DFT results

Task: estimate the HSE06+D3 result for AgCuZnSiTe$_4$ [I$\bar{4}$, tetragonal].
Answer: calculated E$_g$ (direct) 1.13 eV, calculated E$_g$^SOC 0.91 eV, crystallographic density D$_x$ 5.97 g/cm3 and energy above the lowest-energy combination of other phases 23 meV atom⁻¹

Task: estimate the DFT (r2SCAN) result for YIr$_2$O$_6$ [P$\bar{3}$1m, trigonal].
Answer: calculated E$_g$ (direct) 0.45 eV

Q: What does DFT (r2SCAN) give for CuCd$_2$InS$_4$ [I$\bar{4}$2m, tetragonal]?
A: The calculated E$_g$ (direct) is 0.60 eV.

Task: estimate the DFT (r2SCAN) result for Ca$_5$Si$_2$N$_6$ [C2/c, monoclinic].
Answer: calculated E$_g$ (direct) 2.86 eV

Task: estimate the hybrid DFT (HSE06) result for Cu$_2$ZnSiTe$_2$S$_2$ [C2, monoclinic].
Answer: calculated E$_g$ (direct) 1.78 eV and calculated E$_g$^SOC 1.67 eV

Task: estimate the hybrid DFT (HSE06) result for MgZn$_2$As$_2$ [P$\bar{3}$m1, trigonal].
Answer: calculated E$_g$ (direct) 1.48 eV, calculated E$_g$^SOC 0.59 eV, crystallographic density D$_x$ 5.26 g/cm3 and energy above the lowest-energy combination of other phases -19 meV atom⁻¹

Task: estimate the hybrid DFT (HSE06) result for BaSI [Immm].
Answer: calculated E$_g$ (direct) 3.31 eV

Task: estimate the DFT (r2SCAN) result for Hg$_5$O$_4$Br$_2$ [Ibam, orthorhombic].
Answer: calculated E$_g$ (direct) 0.46 eV